Simulation summary

1. Rb2Te5 (space group C2/m): r2SCAN+rVV10 min ω_opt(Γ) 47 cm-1, frequency of the highest optical mode at the Γ point (LO–TO splitting included) 169 cm-1
2. YIrP (space group I41md): DFT (r2SCAN) density 9.26 g/cm3, E_coh 6.22 eV per atom, total DOS at the Fermi energy 0.45 per eV per atom
3. elpasolite-type K2NaGaF6: DFT (PBEsol) total magnetic moment per atom 0.00 μB per atom
4. Cd3In2Te5Cl2 (space group Pmma): r2SCAN+rVV10, averaged at 300 K mean hole effective mass mh* 0.54 mₑ
5. In3AlAsP3 (space group Pmm2): hybrid DFT (HSE06) calculated minimum vertical gap between the valence and conduction bands 1.53 eV, density 4.51 g/cm3
6. dibismuth tritelluride (Bi2Te3) (space group C2/m), temperature: 300: Boltzmann equation in PET-MAD (on a structure that the potential relaxed and DFT didn't) direction-averaged lattice thermal conductivity at 300 K from the phonon BTE with a machine-learning interatomic potential 0.90 W/mK, κL,avg (300 K, isotopically pure, BTE, MLIP) 0.90 W/mK, avg. phonon linewidth/frequency (300 K, BTE, ML potential) 3.0 %, Λ50 at 300 K (phonon BTE, MLIP) 15.9 nm; vs measured: Bi2Te3 (R-3m): thermal conductivity 2 W/(m K) (300 K)
7. BaAl2Ge2O8 (space group P-31c), temperature: 300: Boltzmann equation in r2SCAN orientation-averaged phonon thermal conductivity at 300 K from r²SCAN Boltzmann transport calculations 3.70 W/mK, minimum over directions of the r2SCAN lattice thermal conductivity (LTC) at 300 K 1.75 W/mK, r2SCAN anisotropy ratio (max/min) of the lattice thermal conductivity κL at 300 K 2.7, mean relative phonon linewidth at 300 K (r2SCAN) 2.1 %, fractional contribution of intermode tunnelling to κph at T = 300 K from the phonon Boltzmann equation in r2SCAN 9 %
8. MgTiRhGa (space group F-43m): r2SCAN+rVV10 density 6.87 g/cm3, ΔE vs. competing phases 61 meV per atom, E_coh 4.46 eV per atom
9. NbMoB4 (space group Immm): DFT (r2SCAN) ΔHf -0.52 eV per atom
10. HfGeTe4 (space group Cmc21): r2SCAN+rVV10 with independent particles and r2SCAN+rVV10's gap high-frequency dielectric constant ε∞ in the independent-particle approximation 14.64, difference in optical absorption threshold between polarizations 0.34 eV
11. BiSbSe2I2 (space group P21/m): r2SCAN, of the electrons alone optical birefringence 0.779, real part of the refractive index 3.081
12. Rh2Be (space group I4/mcm): DFT (PBEsol) volume 11.5 Å³/atom